DFT results

| compound | symmetry | case | functional | remark | result |
|---|---|---|---|---|---|
| (100)-oriented Al3CuRu2 surface | P4/nmm | 4.2 Å film | HSE06 | - | density of states within about 0.2 eV of the Fermi energy 0.463 states/eV per atom |
| body-centered cubic V | - | - | LDA | - | density of states within about 0.2 eV of the Fermi energy 1.802 states/eV per atom; avg. Fermi velocity vF 3.962 10⁵ m/s |
| (11-20)-oriented F6InZn surface | R-3 | 10.5 Å film | PBEsol | - | density of states within about 0.2 eV of the Fermi energy 1.054 states/eV per atom |
| TiNb | P4/nmm | (110) surface, 9.2 Å film | LDA | - | density of states within about 0.2 eV of the Fermi energy 1.726 states/eV per atom |
| Mg2Ag2In | P4/mbm | (100) surface, 3.8 Å film | HISS | doubtful | density of states within about 0.2 eV of the Fermi energy 0.412 states/eV per atom |
| (100)-oriented CuGe2PtSr surface | I-4m2 | 6.4 Å film | r²SCAN | doubtful | density of states within about 0.2 eV of the Fermi energy 0.505 states/eV per atom |
| CNTa2 | P-6m2 | - | r²SCAN | - | density of states within about 0.2 eV of the Fermi energy 0.502 states/eV per atom |
| TiW3 | Fm-3m | - | HSE06 | - | density of states within about 0.2 eV of the Fermi energy 0.672 states/eV per atom; avg. Fermi velocity vF 6.750 10⁵ m/s |